Computed values

| Compound | System | Theory | Remark | Substitutional energy [eV] |
|---|---|---|---|---|
| L12-ordered CoPt₃ | Bi dopant on a Pt site, 1 in 24 | PBEsol | doubtful | 1.19 |